Computed values

1. Ag1 O6 Pt1 Sr2 [P21/c]: r2SCAN meta-GGA rms vibrational amplitude of Pt in the a direction at 298 K 0.071 angstrom, rms vibrational amplitude of Pt in the b direction at 298 K 0.071 angstrom, rms displacement of Pt along c at 298 K 0.068 angstrom, rms vibrational amplitude of O in the a direction at 298 K 0.101 angstrom, rms vibrational amplitude of O in the b direction at 298 K 0.106 angstrom, rms displacement of O along c at 298 K 0.102 angstrom
2. Ag1 Ba2 Sb1 [Fm-3m]: r2SCAN+rVV10 Ba RMS displacement per axis at 0 K 0.044 angstrom, Ag RMS displacement per axis at 0 K 0.057 angstrom, Sb RMS displacement per axis at 0 K 0.043 angstrom